Calculated properties

ilmenite-type ZnGeO₃ (R3̄) by HLE17 -> calculated smallest direct gap 3.447 eV
Ba₂STe (R3m) by HSE -> calculated smallest direct gap 2.749 eV, energy relative to the R-3m structure 57.63 meV/atom
CsInCl₂ (R3̄m), with the lattice vectors of CsInBr₂ by M06-SX -> calculated smallest direct gap 4.248 eV
MgZn₂S₂Se (I4̄m2) by GGA-PBEsol -> calculated smallest direct gap 1.929 eV
InAl₂N₃ (P3m1), [0001] axis strained uniaxially by +3% by HSE -> calculated smallest direct gap 1.998 eV
TiGeO4 (I-4m2) by GGA-PBEsol -> calculated smallest direct gap 2.696 eV
LuBiO₂S (P3m1) by DFT-LDA -> calculated smallest direct gap 2.499 eV
SnBi₄S₇ (P3̄m1), [112̄0] axis strained uniaxially by +2.4% by PBE0 -> calculated smallest direct gap 1.671 eV
BaAuBSe₃ (C2/m), at p = 6 GPa by r²SCAN -> calculated smallest direct gap 0.780 eV
YGaCO (R3̄m), with the lattice vectors of YAlCO by HSE -> calculated smallest direct gap 2.604 eV
Na2ZnO2 (Ibam) by evGW0@r2SCAN -> calculated smallest direct gap 3.825 eV
Li2HfF6 (P-31m) by GW (G0W0 from HSE06) -> calculated smallest direct gap 12.57 eV
Cs₂SiGeH₆ (Pm) by SCAN+rVV10 -> calculated smallest direct gap 2.520 eV
Ge₇S₂Se₂Te₃ (C2/m) by r²SCAN -> calculated smallest direct gap 0.227 eV
InGa₃As₄ (Amm2) by HSE -> calculated smallest direct gap 0.848 eV [expt.: In0.25Ga0.75As (alloy, F-43m): band gap 1.18 eV (film, strained on GaAs, optical measurement)]
AgZnAsSe₄ (I4̄) by DD-RSH-CAM -> calculated smallest direct gap 1.853 eV